Calculated properties

We ran DFT-r2SCAN on Ag2CrGaF8 (space group #65) and found that its lattice constant a is 7.410 Å, its lattice constant b is 7.563 Å and its lattice constant c is 6.035 Å.